First-principles data

Within ωB97M-V//r2SCAN+rVV10 with a CCSD(T) cluster correction, the etch step (*O)3Si(OH) + HF(g) + HF(g) → (*O)3SiF + HF(g) + H2O(g) (HF replacing OH, with a second HF as the proton's relay) on hydroxylated α-cristobalite SiO2(101) with 4.9 single silanols per nm² (lateral cell area of 1.63 nm²) (remark: not checked against measurements) is found to have a joint adsorption energy of both molecules prior to reaction, with negative values for bound states of -0.96 eV, a reaction energy from the separated reactants to the separated products of -0.33 eV, an E(adsorbed products) − E(separated reactants) of -1.53 eV and an energy to desorb both gaseous products of 1.20 eV.